| Compound | Symmetry | Method | Result |
|---|---|---|---|
| Cl$_5$FrSn$_2$ | I4/mcm | r2SCAN+rVV10 | average Fr Bader charge 0.89 e; average Sn Bader charge 1.32 e; average Cl Bader charge -0.71 e |
| As$_3$Cu$_4$Yb$_2$ | P$\bar{6}$2m | r²SCAN | average Yb Bader charge 1.45 e; average Cu Bader charge 0.06 e; average As Bader charge -1.05 e |
| Ag$_2$GeSbSe$_4$ | Pmn2$_1$ | r2SCAN+rVV10 | average Ag Bader charge 0.40 e; average Ge Bader charge 0.72 e; average Sb Bader charge 0.95 e; average Se Bader charge -0.62 e |
| Ca$_3$Pd$_4$Zn$_4$ | Immm | r²SCAN | average Ca Bader charge 1.42 e; average Pd Bader charge -1.08 e; average Zn Bader charge 0.01 e |